Calculated properties

HfVW [Imma, #74]
functional: DFT-r2SCAN
volume: 17.1 A^3/atom

RuZn8Si7Sb16 [I-4], (100) surface
functional: DFT-r2SCAN
surface energy: 0.65 J m-2

CrB-type NiZr, (010) slab, spin polarisation off
functional: DFT-r2SCAN
vacuum work function: 3.64 eV

Al2Ca2S3Te2 [P-3m1, #164]
functional: DFT-r2SCAN
crystal density: 3.24 g/cm3
energy relative to the most stable decomposition products: 25 meV per atom
cohesion energy: 4.29 eV/atom